{"compound": "MoZnF₆", "space_group": "C2/m, No. 12", "system": "two-dimensional crystal, layer number N = 1", "method": "DFT-r2SCAN", "ionization potential [eV]": 6.6}
{"compound": "Sn2Ge7C3", "space_group": "Cm", "system": "P substituting for C (site 2 of 3), 1 in 9", "method": "DFT-r2SCAN", "lattice constant a [Å]": 16.41, "lattice constant b [Å]": 3.806, "lattice constant c [Å]": 7.502, "mean distance from the doped site to its 4 nearest neighbours [Å]": 2.426, "change in volume per atom [%]": 3.064}
{"compound": "ZnTe (zinc telluride)", "system": "Rh_Zn defect, 1 of 16 replaced", "method": "PBEsol+SOC", "remark": "doubtful: the moment doesn't fit the electron count, so bands are partly filled on this k-mesh", "net spin moment of the cell [μB]": 2.54, "largest spin moment on one atom [μB]": 1.226, "largest orbital moment on one atom, in size [μB]": 0.194}
{"compound": "Al₃Ru₆NbTi₂", "space_group": "C2/m, No. 12", "system": "Al_Ti⁰ defect, 24-site supercell", "method": "WC", "density of states within about 0.4 eV of the Fermi level [states/eV per atom]": 0.669}
{"compound": "Al₂In₃P₅", "space_group": "Cm, No. 8", "system": "Al_In⁰ defect (site 2 of 3), supercell size: 30 atoms, reference: pure elements", "method": "DFT-r2SCAN", "defect formation energy [eV]": -0.7}
{"compound": "Ti6CoNi2Pd3", "space_group": "Cmmm", "method": "SevenNet-l3i5 (machine-learned potential)", "remark": "doubtful: it relaxed to a cell whose proportions differ from the given one's by over 8%", "highest zone-centre vibration of the computed cell [cm⁻¹]": 236.0}
{"compound": "Al₈Ir₂Ge", "space_group": "C2/m, No. 12", "system": "Sn_Al defect (15-fold site), with 6.25% tin", "method": "HSE03", "density of states within about 0.4 eV of the Fermi level [states/eV per atom]": 0.191}
{"compound": "hexagonal yttria", "space_group": "P-3m1, No. 164", "system": "Ag_Y defect, 1 of 12 replaced", "measured": "undoped Y2O3 (Ia-3): band gap = 5.6 eV (approximate)", "method": "DFT-HSE06", "calculated widest gap near the Fermi level [eV]": 3.890, "calculated gap between filled and empty levels [eV]": 1.663, "net spin moment of the cell [μB]": 2, "largest spin moment on one atom [μB]": 0.601}